Simulation summary

NdLaNa2Se4 in P2/m / r2SCAN+rVV10 / electron effective mass m*: 0.58 m0
C20H14O2 in P-1 / r2SCAN+rVV10 / electron effective mass m*: 2.20 m0
C2H8AgAsF6N2 in Pnma / r2SCAN+rVV10 / electron effective mass m*: 2.10 m0
BaAs3F15 in P2_12_12_1 / r2SCAN meta-GGA / electron effective mass m*: 3.40 m0
WTa3Ba2O12 in R-3m / r2SCAN+U / electron effective mass m*: 2.50 m0
TaNa2FrSe4 in I-42m / r2SCAN+rVV10 / electron effective mass m*: 1.10 m0
CoLaO3 in R-3c / r2SCAN+U / electron effective mass m*: 0.80 m0
alpha-AgNpO5Se / r2SCAN meta-GGA / electron effective mass m*: 38.00 m0
Ba3Fe2O5Te in P4/mmm / r2SCAN meta-GGA / electron effective mass m*: 18.00 m0
NbSnI6 in C2/m / r2SCAN+rVV10 / electron effective mass m*: 3.00 m0
Li8AmO6 in R-3 / r2SCAN meta-GGA / electron effective mass m*: 35.00 m0
SnCs2Br2Cl2 in I4/mmm / r2SCAN+rVV10 / electron effective mass m*: 0.35 m0
HgSrF5 in C2/c / r2SCAN meta-GGA / electron effective mass m*: 10.00 m0
C8H18Cl2N2O2Zn in P-1 / r2SCAN+rVV10 / electron effective mass m*: 1.70 m0
Bi3LaO4Cl4 in Amm2 / r2SCAN meta-GGA / electron effective mass m*: 0.37 m0
NiCoCl4 in P2/m / r2SCAN+U+rVV10 / electron effective mass m*: 11.00 m0
Ga2SrBa2As4 in C2/m / r2SCAN+rVV10 / electron effective mass m*: 0.28 m0
V3O5F in P-1 / r2SCAN+U / electron effective mass m*: 1.70 m0
BaTiGe3O9 in P-6c2 / r2SCAN meta-GGA / electron effective mass m*: 2.00 m0
C20H15N3O2 in P-1 / r2SCAN+rVV10 / electron effective mass m*: 16.00 m0
MnFr3Br5 in I4/mcm / r2SCAN+U+rVV10 / electron effective mass m*: 0.33 m0
Bi5O7F in C2/m / r2SCAN+rVV10 / electron effective mass m*: 1.10 m0
KH3S2O8 in P2_1/c / r2SCAN meta-GGA / electron effective mass m*: 0.57 m0
C6H8O4 in P-1 / r2SCAN+rVV10 / electron effective mass m*: 4.50 m0